Calculated properties

With hybrid DFT (HSE06), we obtain for SrCaCdAsSb [Cmc2$_1$] (under uniaxial strain of +1% in the [100] direction) a calculated band gap of 1.21 eV.
Calculations on NiPbO$_3$ [R-3] with DFT (r2SCAN) (remark: doubtful: two programs disagree under PBEsol) yield a calculated band gap of 1.14 eV.
With DFT-PBEsol, we obtain for La$_3$As$_2$Sb [P-3m1] a calculated band gap of 0.00 eV.
With DFT-PBEsol, we obtain for sphalerite zinc(II) selenide (under uniaxial strain of +1.5% in the [110] direction) a calculated band gap of 1.18 eV. When unstrained ZnSe (F-43m) is measured, the band gap is 2.8 eV (0 K).
Calculations on Ga5PAsSb3 [Imm2] (on the lattice of Al5PAsSb3) with PBE0 yield a calculated band gap of 1.38 eV.
Calculations on Ir$_2$Cu$_3$Al$_3$ [P-62m] with hybrid DFT (HSE06) yield a calculated band gap of 0.00 eV.
Calculations on Ni5Al [Cmmm] (-4.5% uniaxial strain along [001], other dimensions held) with DFT (r2SCAN) yield a calculated band gap of 0.00 eV.
Calculations on Sr$_2$MnZnO$_2$Se$_2$ [Cm] with DFT-PBEsol yield a calculated band gap of 1.22 eV.
With LDA (VWN), we obtain for BaCaAu$_2$Ag$_2$ [P-3m1] (at p = 8 GPa) a calculated band gap of 0.00 eV.
With HISS, we obtain for Sr$_2$Ir$_3$Au [R-3m] a calculated band gap of 0.00 eV.
With hybrid DFT (HSE06), we obtain for Cu$_2$AlInSeSTe$_2$ [P1] a calculated band gap of 1.40 eV.
Calculations on Sr$_4$As$_2$N [I4/mmm] (in the Sr$_4$Au$_2$N lattice) with hybrid DFT (HSE06) yield a calculated band gap of 0.00 eV.
With hybrid DFT (HSE06), we obtain for K$_3$Sc$_3$Se$_2$STe$_3$ [Cm] a calculated band gap of 1.66 eV.
Calculations on Sc2InGa2N5 [C2/m] with hybrid DFT (HSE06) yield a calculated band gap of 3.15 eV.
With DFT (r2SCAN), we obtain for AuNiSn [P4/nmm] (in the CuNiSn lattice) a calculated band gap of 0.00 eV.
Calculations on CaSF$_6$ [C2] with hybrid DFT (HSE06) yield a calculated band gap of 6.53 eV.